Compound, Symmetry, Case, Functional, Conduction band minimum below the vacuum level [eV]
monoclinic V₂HfO₆ (110), C2/m, 9.7 Å slab, AM05, 4.08
orthorhombic PdRa₂O₃ (001), Immm, 20.2 Å slab, r2SCAN meta-GGA, 1.89